{"formula": "Ca2FeN2", "sg": "#12", "xc": "r2SCAN meta-GGA", "density ρ [g/cm3]": 3.49, "signed distance to the hull of all other phases (positive above) [meV atom⁻¹]": -27, "E_coh per atom [eV atom⁻¹]": 4.58}